First-principles data

gaseous InMe(acac), name: (acetylacetonato)(methyl)indium by ωB97X-D3(BJ) -> In–C distance (center to ligand) 2.178 Å, In–O distance (center to ligand) 2.173 Å, angle subtended at In by C and O 105 degrees, bond angle ∠(O–In–O) 85 degrees
product complex for the gas-phase ligand-exchange reaction In(CH₃)₃ + BCl₃ → In(CH₃)₂Cl + BCl₂CH₃, singlet spin state by ωB97X-D3(BJ) -> distance between the In and C atoms whose bond is broken in the reaction 3.95 Å, Mayer bond index of the In-C bond that the reaction cleaves 0.00, distance between the B and Cl atoms whose bond is broken in the reaction 1.97 Å, Mayer bond index of the B-Cl bond that the reaction cleaves 0.82, In-Cl bond distance (bond that forms during the reaction) 2.58 Å, indium-chlorine bond order from Mayer analysis for the bond that the reaction forms 0.43
the product complex of the gas-phase ligand exchange In(CH3)3 + BH3 → InH(CH3)2 + BH2CH3, singlet by ωB97X-D3(BJ) -> distance between the In and C atoms whose bond is broken in the reaction 3.55 Å, Mayer bond index of the In-C bond that the reaction cleaves 0.00, distance between the B and H atoms whose bond is broken in the reaction 1.30 Å, Mayer bond index of the B-H bond that the reaction cleaves 0.63, In-H bond distance (bond that forms during the reaction) 1.97 Å, indium-hydrogen bond order from Mayer analysis for the bond that the reaction forms 0.32
gaseous InMe(OEt)⁺, singlet, cation of: ethoxo(methyl)indium by ωB97X-D3(BJ) -> In–C distance (center to ligand) 2.073 Å, r(In-O) 1.896 Å, angle subtended at In by C and O 173 degrees
gaseous In(CF3)2, name: bis(trifluoromethyl)indium by ωB97X-D3(BJ) -> In–C distance (center to ligand) 2.261 Å, bond angle ∠(C–In–C) 113 degrees
gaseous InPhCl2, name: dichloro(phenyl)indium by ωB97X-D3(BJ) -> In–C distance (center to ligand) 2.095 Å, In–Cl distance (center to ligand) 2.310 Å, angle subtended at In by C and Cl 123 degrees, bond angle ∠(Cl–In–Cl) 114 degrees
gaseous InMe2(NMe2), name: (dimethylamido)dimethylindium by ωB97X-D3(BJ) -> In–C distance (center to ligand) 2.139 Å, r(In-N) 2.025 Å, bond angle ∠(C–In–C) 133 degrees, angle subtended at In by C and N 113 degrees
gaseous InMe2(NEt2) by PBE0-D3(BJ) -> interatomic distance between the central indium atom and the carbon atom of the ligand 2.149 Å, interatomic distance between the central indium atom and the nitrogen atom of the ligand 2.036 Å, intrinsic atomic orbital partial charge on the central indium 0.96 e, Bader partial charge on the In centre 1.31 e
gaseous InMe(Me-amd)⁺, singlet, cation of: (N,N'-dimethylacetamidinato)(methyl)indium by ωB97X-D3(BJ) -> In–C distance (center to ligand) 2.088 Å, In–N distance (center to ligand) 2.112 Å, angle subtended at In by C and N 148 degrees, bond angle ∠(N–In–N) 63 degrees
gaseous InMe2(SiH3) by PBE0-D3(BJ) -> interatomic distance between the central indium atom and the carbon atom of the ligand 2.164 Å, interatomic distance between the central indium atom and the silicon atom of the ligand 2.586 Å, intrinsic atomic orbital partial charge on the central indium 0.80 e, Bader partial charge on the In centre 0.99 e
the gas-phase ligand exchange In(CH3)3 + SiH3N(CH3)2 → In(N(CH3)2)(CH3)2 + SiH3CH3 by ωB97X-D3(BJ) -> reacting In-C bond length in reactant 1 2.15 Å, BO_Mayer(In–C) of the reacting bond in reactant 1 1.03, In Hirshfeld charge (first reactant) 0.60 e, length of the silicon–nitrogen bond that reacts in the second reactant 1.72 Å, Mayer bond order of the second reactant's reacting silicon–nitrogen bond 1.11, silicon partial charge in reactant 2 (Hirshfeld scheme) 0.34 e
metathesis reaction InF₃ + Zn(C₂H₅)₂ → In(C₂H₅)F₂ + Zn(C₂H₅)F in the gas phase by ωB97X-D3(BJ) -> length of the newly formed In–C bond in the first product 2.12 Å, first-product Mayer bond order for the newly created In–C bond 1.04, net atomic charge of In in the first product by Hirshfeld partitioning 0.78 e, Zn-F distance (new bond, second product) 1.76 Å, Mayer's bond order for the new zinc-fluorine bond in the second-listed product 0.79, Hirshfeld (stockholder) charge on the second product's Zn atom 0.56 e
gaseous InMe(OSiMe3), name: methyl(trimethylsiloxo)indium by ωB97X-D3(BJ) -> In–C distance (center to ligand) 2.188 Å, r(In-O) 2.005 Å, angle subtended at In by C and O 111 degrees
gaseous InMe(SiMe3), name: methyl(trimethylsilyl)indium by ωB97X-D3(BJ) -> In–C distance (center to ligand) 2.177 Å, r(In-Si) 2.586 Å, angle subtended at In by C and Si 122 degrees
metathesis reaction InCl₃ + Al(C₂H₅)₃ → In(C₂H₅)Cl₂ + Al(C₂H₅)₂Cl in the gas phase by ωB97X-D3(BJ) -> length of the newly formed In–C bond in the first product 2.12 Å, first-product Mayer bond order for the newly created In–C bond 1.02, net atomic charge of In in the first product by Hirshfeld partitioning 0.62 e, Al-Cl distance (new bond, second product) 2.11 Å, Mayer's bond order for the new aluminum-chlorine bond in the second-listed product 1.14, Hirshfeld (stockholder) charge on the second product's Al atom 0.56 e
gaseous In(vinyl)3, name: trivinylindium by ωB97X-D3(BJ) -> In–C distance (center to ligand) 2.128 Å, bond angle ∠(C–In–C) 120 degrees